Calculated properties

formula  symmetry  case  theory  remark  result
gas-phase reaction [Ca(OiPr)2]2 → 2 Ca(OiPr)2  -  -  r2SCAN-D4//PBE0-D3(BJ)  not checked against measurements  dissociation enthalpy at 298 K 254.5 kJ/mol
a 4-atom Pt cluster on TiN(111), with a full layer of O in the places of the next N  -  lowest form found, unreacted with the surface  RPBE  the same calculation in r2SCAN+rVV10 missed its lab check; a larger cell may hold a lower, longer shape; rests on an intact structure that is metastable against reacting with the surface; an idealized termination  energy per atom relative to the bulk metal 2.01 eV; binding energy per atom against free atoms (positive if bound) 2.82 eV; energy to split into adsorbed clusters of 2 and 2 atoms 3.81 eV
wurtzite AlN  -  Ge_{Al} center, defect charge of +1  DFT-PBEsol  -  distance from Ge to N (the 3 nearest N) 1.89 Å; stretching force constant between Ge and N (the 3 nearest N) 12.0 eV/Å²; distance from Ge to N (the 4th nearest N) 1.90 Å; stretching force constant between Ge and N (the 4th nearest N) 11.3 eV/Å²
silanol-terminated SiO₂ (α-cristobalite, (101) face) with 4.9 single ≡Si–OH sites per nm²  -  Sn atom (in C6H20HfN3O3Sn; bonded to 3 O and N, and to 2 O of the surface) of the adsorbed product of the step Sn-O-H* + Hf(NMe2)4 → Sn-O-Hf(NMe2)3* + HNMe2 (earlier: SnCl4 binds at O-H and loses Cl as HCl, then H2O replaces the grafted group's Cl with OH, releasing HCl (three times)), adsorption density 0.61 nm⁻²  r2SCAN on r2SCAN+rVV10 geometries  the product may have lower forms  Bader charge of Sn (ground state) 2.49 e
Re-for-Hf substitution in a freestanding 1T-phase HfSe₂ monolayer  -  -  r2SCAN+rVV10  such values missed their lab check  transition level above valence band (0/-1) 0.87 eV; transition level below conduction band (0/-1) 0.08 eV; transition level relative to the vacuum level (0/-1) -5.03 eV; transition level above valence band (-1/-2) 1.25 eV; transition level below conduction band (-1/-2) -0.30 eV; transition level relative to the vacuum level (-1/-2) -4.64 eV
hexagonal CaPdPb  P-62m  relaxed using the r2SCAN functional  LAK + Boltzmann transport with a constant relaxation time  the same calculation in r2SCAN missed its lab check on Hall coefficients for a constant mean free path  ordinary weak-field Hall coefficient at 295 K (negative if electron-like) (field along a) 4.03 ×10⁻¹⁰ m³/C; ordinary weak-field Hall coefficient at 295 K (negative if electron-like) (field along c) 11.8 ×10⁻¹⁰ m³/C; ordinary weak-field Hall coefficient at 295 K (negative if electron-like) (averaged over directions) 6.62 ×10⁻¹⁰ m³/C
bare rutile TiO2(110)  -  etch step *OH + *OH → *O + H2O(g) (H2O forming from OH and a neighbouring OH; once the site has reacted with 2 HBr), 1.15 nm² cell  r2SCAN+rVV10  not checked against measurements; other bonds change too; sensitive to the slab's thickness; the initial surface may have a lower form  reaction energy (to the separated products, at the best site found) 1.70 eV
three-Ga-backed N dangling-bond trap near the Al₂O₃-on-Al₀.₂₅Ga₀.₇₅N(0001) interface  -  1.0 Å into the Al0.25Ga0.75N from interface 2, the N face, (000-1), of Al0.25Ga0.75N against Al2O3, total charge 0, reaction: N• + H2 → N-H + H  r2SCAN+rVV10  one path at one site in one model; a doubtful saddle; no saddle lies above both ends; the start was held apart, and is no minimum; not checked against measurements  forward barrier 0.00 eV